Simulation summary

Q: What does PBE+rVV10L give for rocksalt NbN (remark: doubtful)?
A: The mean Fermi velocity is 8.227 10⁵ m/s.

Q: What does PBEsol give for perovskite RbMnF3 in Pm-3m ((001)-plane biaxial strain: -1%) (remark: doubtful)?
A: The hole mass (harmonic mean over directions) is 2.792 m_e.

Task: estimate the PET-OMat-S (machine-learned potential) result for vanadium telluride (V2Te3) in R-3 (+2% equibiaxial strain in (0001), other strain components zero).
Answer: energy relative to the unstrained cell 5.882 meV/atom and mean in-plane stress, positive in tension 1.749 GPa

Q: What does GFN1-xTB (tight binding) give for ordered Sn0.125Ge0.625Si0.25 in P3m1 (P3m1 configuration, 30% heteroatomic pairs)?
A: The volume is 24.5 Å³/atom.

Task: estimate the WC result for Fe3CoMnNi intermetallic in P4mm (+3.6% shear, axes [001] and [110]) (remark: doubtful).
Answer: magnetic moment 0.89 μB/atom

Task: estimate the PBEsol result for thiospinel CuV2S4 ((110)-plane biaxial strain: -1%).
Answer: volume 16.2 Å³/atom

Q: What does PBE+D3(BJ) give for ordered W0.5Mo0.5S2 in P-6m2 ((0001)-plane biaxial strain: +2%)?
A: The volume is 17.9 Å³/atom.

Task: estimate the LDA+SOC result for rocksalt NaBr (pressurized to 3 GPa).
Answer: electron effective mass 0.29 m_e